Simulation summary

| crystal | symmetry | system | method | remark | result |
|---|---|---|---|---|---|
| HfTa8Pt8AuGa9 | P31m | (0001) surface | r2SCAN | may be polar | surface energy 1.87 J/m² |
| CrTaN2 | P63/mmc | - | PBEsol | - | computed band gap 0.00 eV |
| TiNb2MoC4 | R-3m | - | r2SCAN | - | volume 10.8 Å³ per atom |
| YZr2B6(30-32) | P6/mmm | - | r2SCAN | - | surface energy 2.77 J/m² |
| Sc2ReTc3(10-13) | P63/mmc | - | r2SCAN | - | surface energy 2.48 J/m² |
| Li2Al2Sb2O9 | P-3c1 | no spin | r2SCAN | - | formation energy -2.30 eV per atom |
| Ba3WO6 | I41/a | - | r2SCAN+U | - | bulk modulus 97 GPa |
| Ac2BiO2 | Cmce | temperature: 300, bands: hse06, doping: 20 | r2SCAN's bands fitted to HSE06's (with spin-orbit coupling) | - | band gap of the bands used, in HSE06 with spin-orbit coupling, negative for an overlap 0.31 eV |
| Nd3Au3As4 | I-43d | - | r2SCAN | - | density 9.63 g/cm³; energy above competing phases 90 meV/atom |
| Sr10(AsO4)6(O2) | P-3 | - | r2SCAN | - | volume 15.2 Å³ per atom |
| BiInO3 | R3c | - | r2SCAN | - | electronic permittivity by r2SCAN 5.33 |
| Cs4Pd | P4/mcc | - | r2SCAN+rVV10 | - | net magnetic moment 0.13 μB per atom |
| DySi3O | R-3m | - | HSE06 | 4f levels left out | computed least direct gap 1.60 eV |
| Cu3Au3Nb2Te8 | R3m | - | r2SCAN | - | volume 28.7 Å³ per atom |
| KNa11Al4F24 | R3 | - | HSEsol | - | computed band gap 9.08 eV |
| IrSi3As3 | P1 | - | r2SCAN | - | volume 18.6 Å³ per atom |